Simulation summary

| compound | symmetry | case | functional | remark | result |
|---|---|---|---|---|---|
| trigonal In4Al2P3As3 | P3m1, No. 156 | silicon atom occupying an aluminum lattice site (site 1 of 2), 1/8 substitution | HSE06 hybrid DFT | doubtful: it includes the strain energy of another functional's geometry | substitution energy 2.12 eV |
| rock-salt GaTe | - | nitrogen atom occupying a tellurium lattice site, 1/16 substitution | HSE06 hybrid DFT | - | substitution energy 1.90 eV |
| monoclinic scandium niobium oxide (ScNbO4) | C2/m, No. 12 | (110) facet, 3.7 Å slab | HSE06 hybrid DFT | - | surface energy 0.61 J/m² |
| rhombohedral magnesium manganese indium sulfide (MgMnIn4S8) | R3m, No. 160 | antimony atom occupying a sulfur lattice site (next to 3 In and 1 Mg), 1/16 substitution | AM05 | not the ground state; doubtful: the moment doesn't fit the electron count, so bands are partly filled on this k-mesh | net spin moment of the cell 9.223 μB; largest spin moment on one atom 4.309 μB |